{"compound": "rhombohedral ScInSe2", "space_group": "R-3m", "system": "Bi_Se", "method": "a hydrogen-like model (on r2SCAN+rVV10's band mass)", "remark": "a hydrogen-like estimate", "acceptor charge transition level referenced to the VBM [eV]": 0.00, "depth of the deepest CTL from the closest band edge [eV]": 0.00}
{"compound": "cubic antiperovskite Ca3AsN", "system": "(110) surface", "method": "r2SCAN", "ionization potential (IP) [eV]": 1.95}
{"compound": "monoclinic Zn2Ta2VO8", "space_group": "C2/c", "method": "HSE06", "formation energy [eV per atom]": -2.47}
{"compound": "hexagonal Co2SbSe", "space_group": "P-6m2", "method": "r2SCAN+rVV10", "cell volume per atom [Å³/atom]": 16.6}
{"compound": "monoclinic Pb2(PO4)I", "space_group": "P21/c", "method": "HSE06", "calculated band-gap energy [eV]": 3.76}
{"compound": "wurtzite-stannite Cu2ZnGeS4", "space_group": "Pmn21", "method": "HSE06", "cell volume per atom [Å³/atom]": 18.9}
{"compound": "rhombohedral Mo2O3", "space_group": "R-3c", "method": "r2SCAN+U", "compression modulus [GPa]": 196}
{"compound": "rhombohedral Al4C3", "space_group": "R-3m", "method": "r2SCAN+rVV10", "remark": "no self-trapped carrier was found", "electron self-trapping energy [eV]": 0.00, "self-trapping energy of a metal- or metalloid-centered electron polaron [eV]": 0.00}
{"compound": "hexagonal LaPd2Pt3", "space_group": "P6/mmm", "method": "revTPSS", "formation energy [eV per atom]": -0.66}
{"compound": "tetragonal Ba3Sn4Bi", "space_group": "I4/mcm", "method": "r2SCAN+rVV10", "remark": "with most of the surface rearranged", "particle elongation (Gibbs–Wulff construction)": 1, "equilibrium crystal shape (ECS) flatness": 1.049, "largest {hkl} Wulff area fraction [%]": 42, "formation energy of a 5-nanometer particle [eV per atom]": -0.638}
{"compound": "tetragonal WO3", "space_group": "P4/nmm", "method": "r2SCAN", "theoretical density [g/cc]": 6.90, "E_compound − E_competing phases [meV/atom]": 10, "E_coh [eV per atom]": 6.43, "experiment": "WO3 (P21/c): density 7.16 g/cm³ (specific gravity), cohesive energy 2439.8 kJ/mol (enthalpy of atomisation at 298.15 K)"}
{"compound": "perovskite SrBiO3", "method": "r2SCAN+rVV10", "particle elongation (Gibbs–Wulff construction)": 1, "equilibrium crystal shape (ECS) flatness": 1.05, "largest {hkl} Wulff area fraction [%]": 22, "area-weighted mean surface energy from the Wulff construction [J/m²]": 0.90, "formation energy of a 5-nanometer particle [eV per atom]": -1.956, "Wulff shape sphericity Ψ": 0.95}
{"compound": "rhombohedral CaNi4O8", "space_group": "R-3m", "method": "r2SCAN", "shear modulus G [GPa]": 58, "tensile modulus [GPa]": 147}
{"compound": "cubic Mn", "space_group": "Fm-3m", "system": "nonmagnetic calculation", "method": "r2SCAN", "theoretical density [g/cc]": 8.73, "E_coh [eV per atom]": 2.68, "density of states at the Fermi energy [per eV per atom]": 1.293, "experiment": "Mn (I-43m): cohesive energy 2.89 eV per atom (enthalpy of atomisation); Mn (α, I-43m): density 7.47 g/cm³ (293 K)"}
{"compound": "trigonal Pd6S", "space_group": "P-31c", "method": "r2SCAN+rVV10", "compression modulus [GPa]": 166}
{"compound": "AgUF6", "space_group": "P42/mcm", "method": "r2SCAN", "remark": "the magnetic order is undecided", "magnetic moment [μ_B/atom]": 0.00}